First-principles data

dication [Cr(C$_{2}$H$_{7}$O$_{7}$P$_{2}$)(H$_{2}$O)$_{5}$]²⁺ in water, octahedral, quartet, ligand bound by 1 phosphoryl O, protonated at alcohol O and phosphoryl O ×3; ligand, in any protonation state: 1-hydroxyethane-1,1-diphosphonate
functional: B3LYP-D4/C-PCM with 12 explicit outer waters
Cr–O(ligand phosphoryl) bond distance (mean): 1.915 angstrom
⟨r(Cr–OH2)⟩: 2.010 angstrom
number of H-bonds donated by the solute to the outer waters: 10
H-bond count with outer waters (solute as acceptor): 6